Simulation summary

With DFT (LDA), we obtain for CdInGaTe4 (space group I-4) a formation energy per atom of -0.31 eV atom⁻¹. Calculations on C1 N2 Nb1 Zr2 (space group #107) with DFT-r2SCAN (remark: doubtful: it includes the strain energy of another functional's geometry) yield a formation energy per atom of -1.45 eV atom⁻¹. With PET-MAD-S 1.6 (machine-learned potential), we obtain for B1 Ga2 P3 (space group #156) a formation energy per atom of -0.29 eV atom⁻¹. Calculations on Al1 C1 N1 W1 (space group #156) with DFT-r2SCAN yield a formation energy per atom of -0.34 eV atom⁻¹. With DFT-PBE, we obtain for Pt1 Ta2 W1 (space group #123) a formation energy per atom of -0.28 eV atom⁻¹. Calculations on Cd1 Cl4 Tl2 (space group #139) with rSCAN (remark: doubtful: it includes the strain energy of another functional's geometry) yield a formation energy per atom of -1.24 eV atom⁻¹. Calculations on C1 N1 V2 (space group #187) with optB88-vdW yield a formation energy per atom of -0.84 eV atom⁻¹. Calculations on ordered Ga₀.₅Al₀.₅P (space group #156) with rSCAN yield a formation energy per atom of -0.64 eV atom⁻¹.